Computed values

formula & symmetry & system & functional & remark & lattice relaxation energy in charge state +1, starting from the relaxed structure of charge state 0 [eV] & lattice relaxation energy in charge state 0, starting from the relaxed structure of charge state +1 [eV] \\
\hline
diamond-cubic Ge & Fd-3m & S on Ge's site, net spin 1 μB at charge +1 and 0 μB at charge 0 & HISS & it has rearranged away from the named sites; such values missed their lab check & 0.55 & 0.25 \\